Calculated properties

| Compound | Case | Method | Remark | Result |
|---|---|---|---|---|
| As dangling bond (backed by two Ga and one As) near the interface of Al2O3 on As-terminated GaAs(001) | 1.2 Å into the GaAs from interface 1, the upper As-terminated (001) face of GaAs against Al2O3, total charge +1, reaction: As-H + H in a bond of the channel → bare As + H2 | HISS + transition-state theory with a kT/h prefactor | one path at one site in one model; a route with other bond changes is lower; the bonds that change differ from those named; an end point may not be fully relaxed; not checked against measurements | log10(k_f/s⁻¹) with zero-point energy correction at 125 °C -16.7; log10(k_f/s⁻¹) with zero-point energy correction at 400 °C -4.4; decadic logarithm of the ZPVE-corrected rate constant of the reverse reaction in s⁻¹ at 125 °C 5.4; decadic logarithm of the ZPVE-corrected rate constant of the reverse reaction in s⁻¹ at 400 °C 8.7 |
| a Si dangling bond (backed by two Si and one O) near the interface of HfSiO4 on Si(001) | 0.6 Å into the Si from interface 2, the lower (001) face of Si against HfSiO4, total charge +1, reaction: Si-H + H on an anion → bare Si + H2 | HISS + transition-state theory with a kT/h prefactor | one path at one site in one model; the reactants have a lower arrangement; the same calculation in HSE06 missed its lab check | log10(k_f/s⁻¹) with zero-point energy correction at 125 °C 3.9; log10(k_f/s⁻¹) with zero-point energy correction at 400 °C 7.8 |